Computed values

formula & symmetry & method & result \\
\hline
tetragonal BaGa3Mg & I-4m2, #119 & PBEsol & near-Fermi-level density of states (DOS, window half-width ≈ 0.2 eV) 0.353 states/eV per atom; arithmetic mean of the Voigt and Reuss shear moduli 32.30 GPa; Young's modulus (Voigt–Reuss–Hill average) 78.98 GPa; elastic stiffness c11 76.33 GPa; elastic stiffness c12 34.51 GPa; elastic stiffness c13 31.98 GPa \\
orthorhombic AlAsIn4P4 & Imm2, #44 & PBEsol & lowest q = 0 optical phonon frequency ν_opt (minus sign if imaginary) 46.87 cm⁻¹; κl,avg (300 K) 20.03 W/(m·K); κl,avg (300 K, no isotope scattering) 20.07 W/(m·K) \\
tetragonal AgAlCa2Te4 & I-42m, #121 & r²SCAN+rVV10 & calculated energy band gap 1.99 eV \\
AlZr4InC2 & P-6m2 & LDA & formation enthalpy -0.75 eV/atom \\